First-principles data

Within PET-MAD-S 1.6 (machine-learned potential), orthorhombic Ge7C [Amm2] ((001) in-plane biaxial strain of -1.6%) (remark: without LO-TO splitting) is found to have a maximum zone-center phonon frequency (no LO-TO splitting) of 554 cm^-1.
Within DFT-r2SCAN, orthorhombic AlIn2BAs4 [Amm2] (at 3 gigapascals) (remark: without LO-TO splitting) is found to have a maximum zone-center phonon frequency (no LO-TO splitting) of 546 cm^-1.
triclinic Cd5MgS4Te2 [P1] was studied in DFT-HSE06 (remark: without LO-TO splitting), where its maximum zone-center phonon frequency (no LO-TO splitting) equals 327 cm^-1.
Within DFT-PBEsol, tetragonal IrPdLaGe2 [I-4m2] (remark: without LO-TO splitting) is found to have a maximum zone-center phonon frequency (no LO-TO splitting) of 220 cm^-1.
Within PET-OMAD-S (machine-learned potential), hexagonal WSc2B6 [P6/mmm] (remark: without LO-TO splitting) is found to have a maximum zone-center phonon frequency (no LO-TO splitting) of 880 cm^-1.
Within PET-OMat-S (machine-learned potential), monoclinic MgPSe2Br [C2/m] (remark: without LO-TO splitting) is found to have a maximum zone-center phonon frequency (no LO-TO splitting) of 370 cm^-1.
MgZn4Se2Te3 [R3m] (-2% uniaxial strain along [1-100]) was studied in DFT-PBEsol (remark: without LO-TO splitting), where its maximum zone-center phonon frequency (no LO-TO splitting) equals 304 cm^-1.
Within DFT-HSE06, rocksalt scandium monoselenide ((001) in-plane biaxial strain of -2%) (remark: without LO-TO splitting) is found to have a maximum zone-center phonon frequency (no LO-TO splitting) of 280 cm^-1.
Within DFT-PBEsol, Bi6WO12 [R-3] (remark: without LO-TO splitting) is found to have a maximum zone-center phonon frequency (no LO-TO splitting) of 783 cm^-1.
Within rVV10, trigonal ZrHf2S4Se2 [P3m1] (remark: without LO-TO splitting) is found to have a maximum zone-center phonon frequency (no LO-TO splitting) of 316 cm^-1.
SrZnCdF6 [P312] was studied in DFT-PBEsol (remark: without LO-TO splitting), where its maximum zone-center phonon frequency (no LO-TO splitting) equals 421 cm^-1.
orthorhombic PtPdSi2 [Pmc21] was studied in PET-OMat-S (machine-learned potential) (remark: without LO-TO splitting), where its maximum zone-center phonon frequency (no LO-TO splitting) equals 389 cm^-1.
Within DFT-r2SCAN, cubic In2Ge2O7 (indium digermanate) [Fd-3m] (remark: without LO-TO splitting) is found to have a maximum zone-center phonon frequency (no LO-TO splitting) of 818 cm^-1.
Ga3BP4 [P-4m2] was studied in MACE-MPA-0 (machine-learned potential) (remark: without LO-TO splitting), where its maximum zone-center phonon frequency (no LO-TO splitting) equals 506 cm^-1.
Within PET-MAD-S 1.6 (machine-learned potential), In2AlGaP2Sb2 [Cm] (-2.4% biaxial strain in the (010) plane, other dimensions held) (remark: without LO-TO splitting) is found to have a maximum zone-center phonon frequency (no LO-TO splitting) of 392 cm^-1.
rhombohedral Cd3BeS2Se2 [R3m] ((10-10) in-plane biaxial strain of -0.5%) was studied in DFT-r2SCAN (remark: without LO-TO splitting), where its maximum zone-center phonon frequency (no LO-TO splitting) equals 596 cm^-1.